r²SCAN run on PbGe3Si14C2 in Pm, #6, +2% biaxial strain in the (100) plane, other dimensions held finished: calculated electronic band gap = 0.0 eV
r²SCAN run on HfTi2V2N5 in R3m, #160 finished: density of states N(E) averaged over approximately EF ± 0.2 eV = 0.491 states/eV per atom
mBEEF run on Ti3TaC3 in Cmcm, #63, -0.8% biaxial strain in the (010) plane finished: density of states N(E) averaged over approximately EF ± 0.4 eV = 0.339 states/eV per atom
MACE-MPA-0 (machine-learned potential) run on BaSrZr2O6 in Pmma, #51, Pmma order with 67% unlike pairs finished: heat of formation = -3.4 eV per atom
PET-OMAD-S+D3(BJ) (machine-learned potential) run on C4H6O2 in Fdd2, #43 finished: cell volume per atom = 9 Å³ per atom
LAK run on In2ScB2N5 in Cm finished: calculated smallest direct gap = 2.005 eV
optB88-vdW run on BaCdSb2 in P4/nmm, #129 finished: heat of formation = -0.6 eV per atom
GGA-PBEsol run on Zr4CdC3 in P63/mmc, #194 finished: heat of formation = -0.8 eV per atom